Calculated properties

- cubic perovskite CsCaF3 [Pm-3m]: HSE06 hybrid DFT theoretical band gap 9.33 eV
- In₂GeSiO₇ [Cm, monoclinic], -2% uniaxial strain along [100]: HSE06@PBE theoretical band gap 4.25 eV
- ordered Mg₀.₂₅Hg₀.₅Zn₀.₂₅Te [Pmm2, orthorhombic], on the lattice of CdHg2ZnTe4: GGA-PBEsol theoretical band gap 0.27 eV
- MgSn₅O₆ [Cm, monoclinic], +0.8% uniaxial strain along [010]: HSE06+D3(BJ) theoretical band gap 1.88 eV